Computed values

At the r²SCAN+rVV10 level, Bi2GaAsTe6 [R-3, #148] shows a bulk modulus of 24 GPa.
According to Meep, on PBEsol, LaAsO [Cmcm] (gap: HSE06) has a mask's difference in best focus between two pitches of 6.6 nm and a contrast of the mask's dense lines of 96.3 %.
At the r2SCAN meta-GGA level, Zn2GeS4 [I-4, #82] shows a bulk modulus of 51 GPa.
According to Boltzmann equation in r²SCAN+rVV10, Cs2CdSnSe4 [C2/c, #15] (temperature: 300) has a mean lattice thermal conductivity at 300 K by the Boltzmann equation in r2SCAN of 0.30 W/(m K), a lattice thermal conductivity in its worst direction at 300 K by the Boltzmann equation in r2SCAN of 0.23 W/(m K), a ratio of the best direction's lattice thermal conductivity to the worst's at 300 K by the Boltzmann equation in r2SCAN of 1.48, a mean width of the phonons, as a share of their frequency, in r2SCAN with dispersion forces at 300 K of 6.8 % and a share of the lattice thermal conductivity that is tunnelling between modes in r2SCAN with dispersion forces at 300 K of 45 %.
At the SCAN level, Nd2MnN2 [I4/mmm, #139] shows a formation energy of -1.27 eV/atom.
According to Boltzmann equation in PET-MAD, on a structure that the potential relaxed and DFT didn't, La4Se3O7 [P-1, #2] (temperature: 300) has a mean lattice thermal conductivity at 300 K by the Boltzmann equation in a learned potential of 1.27 W/(m K), a lattice thermal conductivity in its best direction at 300 K by the Boltzmann equation in a learned potential of 1.73 W/(m K), a lattice thermal conductivity in its worst direction at 300 K by the Boltzmann equation in a learned potential of 0.59 W/(m K), a ratio of the best direction's lattice thermal conductivity to the worst's at 300 K by the Boltzmann equation in a learned potential of 2.91, a mean lattice thermal conductivity with one isotope of each element at 300 K by the Boltzmann equation in a learned potential of 1.28 W/(m K) and a mean width of the phonons, as a share of their frequency, at 300 K by the Boltzmann equation in a learned potential of 4.02 %.
According to DFT (PBEsol), Sc2Hf5N8 [I4/mmm, #139] has a magnetic moment of 0.00 μB/atom.
According to r2SCAN meta-GGA, Sc4GaGe3O4 [P-42m, #111] has a shear modulus of 49 GPa and a Young's modulus of 126 GPa.
According to r2SCAN meta-GGA, LiGaO2 [Pna2_1, #33] has a magnetic moment of 0.00 μB/atom.
At the r2SCAN meta-GGA level, OsBeGe [I4mm, #107] (temperature: 300) shows a lattice thermal conductivity along c at 300 K by the Boltzmann equation in r2SCAN of 24.35 W/(m K) and a rise in the lattice thermal conductivity in r2SCAN at 300 K with one isotope of each element of 13.9 %.
At the r²SCAN+U level, UWO6 [R-3, #148] shows a density of 7.23 g/cm³ and an energy above competing phases of 56 meV/atom.
According to r2SCAN meta-GGA, the Cu2Pt4SiB2S10(151) surface [P222_1, #17] (remark: may be polar) has a surface energy of 0.83 J/m2.
At the r2SCAN meta-GGA level, Cu4Zn3Si [R-3m, #166] shows a formation energy of -0.04 eV/atom.
At the r2SCAN meta-GGA level, CoPt2 [Cmcm, #63] shows a largest atomic moment of 2.27 μB, a magnetisation of 0.80 T, a size of the spin polarisation at Fermi level of 52 % and a lead of parallel spins over the best other order of 25 meV per magnetic atom.
At the r²SCAN+U level, Mo2O5 [Cmm2] shows a magnetic moment of 0.00 μB/atom.
At the r²SCAN+U level, PbNiO2 [C2/c, #15] shows a volume of 17.9 Å³/atom.
Experiment gives Li2SnO3 (β, C2/c) a density of 4.98 g/cm³ (single crystal, X-ray density, X-ray diffraction). At the r²SCAN+rVV10 level, Li2SnO3 [C2/m, #12] shows a density of 5.09 g/cm³, an energy above competing phases of 5 meV/atom and a cohesive energy of 4.65 eV/atom.
According to r2SCAN meta-GGA, Bi2PoO2 [I4/mmm, #139] has a shear modulus of 34 GPa and a Young's modulus of 88 GPa.
According to r2SCAN meta-GGA, LiSbSe2 [Fd-3m, #227] has a shear modulus of 26 GPa and a Young's modulus of 64 GPa.
At the r²SCAN with the coupling to phonons level, HfZr7N8 [Fm-3m, #225] shows a Sommerfeld coefficient γ in r2SCAN of 22.52 mJ/(mol K²).
According to r2SCAN meta-GGA, Ni2Pt [Immm, #71] has a shear modulus of 92 GPa and a Young's modulus of 243 GPa.
According to r2SCAN meta-GGA, Li2AuSn2 [I4_1/amd, #141] has a volume of 21.4 Å³/atom.
According to r²SCAN+rVV10, Ba3Al3Ge2Si [P-62m, #189] has a formation energy of -0.55 eV/atom.
At the DFT-LDA level, Ti2V2W2MoZn [P4mm, #99] shows a magnetic moment of 0.00 μB/atom.